Computed values

r2SCAN+rVV10 run on PuP2O6F2 in C2/m, #12 finished: O 2p electron count per atom (filled states) = 4.9, occupied O 2p band center relative to the valence band maximum = -3.36 eV, F 2p electron count per atom (filled states) = 5.5, occupied F 2p band center relative to the valence band maximum = -5.66 eV
r2SCAN run on Pr5As2O10Cl in C2/m, #12 finished: O 2p electron count per atom (filled states) = 4.9, occupied O 2p band center relative to the valence band maximum = -2.35 eV, Cl 3p electron count per atom (filled states) = 5.6, occupied Cl 3p band center relative to the valence band maximum = -2.22 eV
r2SCAN run on Sn2TlKF6 in C2/c, #15 finished: K 3p electron count per atom (filled states) = 6.0, occupied K 3p band center relative to the valence band maximum = -11.44 eV, Tl 6s electron count per atom (filled states) = 1.8, occupied Tl 6s band center relative to the valence band maximum = -3.05 eV, Tl 6p electron count per atom (filled states) = 0.6, occupied Tl 6p band center relative to the valence band maximum = -2.77 eV
r2SCAN run on Ru4O3F9 in P1 finished: Ru 4d electron count per atom (filled states) = 5.9, occupied Ru 4d band center relative to the valence band maximum = -3.21 eV, O 2p electron count per atom (filled states) = 4.6, occupied O 2p band center relative to the valence band maximum = -5.06 eV, F 2p electron count per atom (filled states) = 5.5, occupied F 2p band center relative to the valence band maximum = -5.58 eV
r2SCAN run on Cu3Pt2La in Cmmm, #65 finished: Cu 3d electron count per atom (filled states) = 9.7, centroid of the occupied Cu 3d PDOS (E_F = 0) = -3.09 eV
r2SCAN run on Co5Hf4Sc in P4/mmm, #123 finished: Sc 3d electron count per atom (filled states) = 1.9, centroid of the occupied Sc 3d PDOS (E_F = 0) = -1.87 eV, Hf 5d electron count per atom (filled states) = 3.2, centroid of the occupied Hf 5d PDOS (E_F = 0) = -2.60 eV, Co 3d electron count per atom (filled states) = 7.8, centroid of the occupied Co 3d PDOS (E_F = 0) = -2.34 eV
r2SCAN run on ScBiRa2O6 in Fm-3m, #225 finished: Bi 6s electron count per atom (filled states) = 0.9, occupied Bi 6s band center relative to the valence band maximum = -8.50 eV, Bi 6p electron count per atom (filled states) = 1.1, occupied Bi 6p band center relative to the valence band maximum = -3.73 eV, Sc 3d electron count per atom (filled states) = 1.3, occupied Sc 3d band center relative to the valence band maximum = -2.17 eV
r2SCAN run on AlZnAg2F7 weberite finished: Ag 4d electron count per atom (filled states) = 10, occupied Ag 4d band center relative to the valence band maximum = -0.90 eV, Zn 3d electron count per atom (filled states) = 10, occupied Zn 3d band center relative to the valence band maximum = -3.95 eV, Al 3p electron count per atom (filled states) = 0.5, occupied Al 3p band center relative to the valence band maximum = -5.45 eV
r2SCAN run on Nb6TiCs2O18 in P-3m1, #164 finished: Cs 5p electron count per atom (filled states) = 6.0, occupied Cs 5p band center relative to the valence band maximum = -6.17 eV, Ti 3d electron count per atom (filled states) = 1.9, occupied Ti 3d band center relative to the valence band maximum = -3.10 eV, Nb 4d electron count per atom (filled states) = 2.5, occupied Nb 4d band center relative to the valence band maximum = -3.45 eV
r2SCAN+rVV10 run on BiSr3S4 in I4/mmm, #139 finished: Bi 6s electron count per atom (filled states) = 2.0, centroid of the occupied Bi 6s PDOS (E_F = 0) = -11.60 eV, Bi 6p electron count per atom (filled states) = 2.6, S 3p electron count per atom (filled states) = 5.2, centroid of the occupied S 3p PDOS (E_F = 0) = -4.05 eV
r2SCAN run on InAu2Mg in Pmmn, #59 finished: Au 5d electron count per atom (filled states) = 9.7, centroid of the occupied Au 5d PDOS (E_F = 0) = -5.07 eV, In 5s electron count per atom (filled states) = 1.4, centroid of the occupied In 5s PDOS (E_F = 0) = -6.17 eV, In 5p electron count per atom (filled states) = 2.9, centroid of the occupied In 5p PDOS (E_F = 0) = -3.73 eV
r2SCAN run on Pd2ErGe in Pnma, #62 finished: Er 5d electron count per atom (filled states) = 2.0, centroid of the occupied Er 5d PDOS (E_F = 0) = -2.91 eV, Pd 4d electron count per atom (filled states) = 9.3, centroid of the occupied Pd 4d PDOS (E_F = 0) = -3.59 eV, Ge 4s electron count per atom (filled states) = 1.3, centroid of the occupied Ge 4s PDOS (E_F = 0) = -9.52 eV